| formula | system | functional | highest occupied orbital energy (1.8 Å apart) [eV] | highest occupied orbital energy (2 Å apart) [eV] | highest occupied orbital energy (2.2 Å apart) [eV] | highest occupied orbital energy (2.4 Å apart) [eV] | highest occupied orbital energy (2.6 Å apart) [eV] | highest occupied orbital energy (2.8 Å apart) [eV] |
|---|---|---|---|---|---|---|---|---|
| pair of neutral K and Ga atoms in vacuum | energetically lowest electronic state obtained | scalar-relativistic r2SCAN | -2.96 | -2.84 | -2.74 | -2.64 | -2.54 | -2.76 |